According to r2SCAN, RbNaMg2Bi2 (space group P4mm) has a directionally averaged lattice thermal conductivity κL at room temperature of 1.378 W m⁻¹ K⁻¹, a lattice thermal conductivity perpendicular to the c axis at room temperature of 1.886 W m⁻¹ K⁻¹, a lattice thermal conductivity parallel to c (300 K) of 0.363 W m⁻¹ K⁻¹ and a κl,avg (300 K, no isotope scattering) of 1.391 W m⁻¹ K⁻¹.